1. AlN(0001) under H coverage, neutral Y atom on Al's site, H atop 3 of 4 outermost atoms, 1.00 nm² lateral cell: r2SCAN+rVV10 (remark: includes a rearrangement of the surface) change in the cell's outward dipole (with Y in the top atomic layer (a covered site), from the slab with Y in the fifth atomic layer) 0.64 e Å, change in the cell's outward dipole (with Y in the top atomic layer (a threefold site), from the slab with Y in the fifth atomic layer) 0.60 e Å, change in the cell's outward dipole (with Y in the third atomic layer, from the slab with Y in the fifth atomic layer) 0.22 e Å